First-principles data

r2SCAN gives Ge$_{4}$Si$_{5}$O$_{18}$ (space group C2/c) a rigidity modulus of 30 GPa and a Young's modulus (Y) of 66 GPa.
r2SCAN predicts that lanthanum tantalate (space group C2/c) has a rigidity modulus of 60 GPa and a Young's modulus (Y) of 157 GPa.